Simulation summary

SnSSe (Cc, monoclinic), -1.6% uniaxial strain along [010] by LDA → CBM effective mass 0.24 m₀
K2SeO (P63mc), -0.8% uniaxial strain along [0001] by LDA → cell volume per atom 22.6 Å³/atom
Co4YCeSi4 (C2/m, monoclinic) by LDA → lattice parameter along the a axis 10.36 Å, unit cell dimension b 3.838 Å, c 7.666 Å, ρ_calc 6.770 g/cm^3, mean NN distance 2.385 Å, ∠(a, c) of the conventional cell 111.8 deg
SnZn2O4 (Pbam, orthorhombic), +0.5% biaxial strain in the (001) plane by PBE → cell volume per atom 12.2 Å³/atom
GeSi5C5Sn (Cm, monoclinic) by MACE-MPA-0 (machine-learned potential) → ΔEf 0.21 eV per atom
MoSSe (P63mc, hexagonal) by PET-OMat-S+D3(BJ) (machine-learned potential) → cell volume per atom 18.5 Å³/atom
RuC2 (Pmmn, orthorhombic) by PBEsol (remark: doubtful: it includes the strain energy of another functional's geometry) → ΔEf 0.52 eV per atom
TiHf2N3 (Immm, orthorhombic) by PBE → cell volume per atom 11.1 Å³/atom
VNbTa2C3 (R3m, rhombohedral) by PBEsol → ΔEf -0.62 eV per atom
ZrHfSi2O8 (C2/m, monoclinic) by PBEsol → cell volume per atom 13.1 Å³/atom
CuLaAsCl (R3m, rhombohedral) by revPBE → reciprocal of the direction-averaged inverse hole effective mass 1.686 m₀
ZrBe5 (P6/mmm, hexagonal) by PBE → ΔEf -0.24 eV per atom